r²SCAN gives InCu₂Dy₂ in P4/mbm (remark: metallic, and in good metals electrons carry most of the heat) a Pugh's ratio B/G of 2.37, a longitudinal sound velocity of 3.70 km/s, a transverse sound velocity of 1.92 km/s, a mean acoustic wave velocity of 2.15 km/s, a θ_Debye of 233 K and a lower limit of lattice thermal conductivity of 0.56 W/m·K.

r²SCAN gives HfFeIrAl in F-43m a Pugh's ratio B/G of 1.69, a longitudinal sound velocity of 5.46 km/s, a transverse sound velocity of 3.14 km/s, a mean acoustic wave velocity of 3.49 km/s, a θ_Debye of 426 K and a lower limit of lattice thermal conductivity of 1.1 W/m·K.

r2SCAN+rVV10 predicts that PCl5 in C2/m has a Pugh's ratio B/G of 3.13, a longitudinal sound velocity of 3.07 km/s, a transverse sound velocity of 1.45 km/s, a mean acoustic wave velocity of 1.64 km/s, a θ_Debye of 167 K and a lower limit of lattice thermal conductivity of 0.39 W/m·K.

r²SCAN gives PtIrTi₂ in P4/mmm (remark: metallic, and in good metals electrons carry most of the heat) a Pugh's ratio B/G of 2.46, a longitudinal sound velocity of 5.12 km/s, a transverse sound velocity of 2.63 km/s, a mean acoustic wave velocity of 2.94 km/s, a θ_Debye of 354 K and a lower limit of lattice thermal conductivity of 0.94 W/m·K.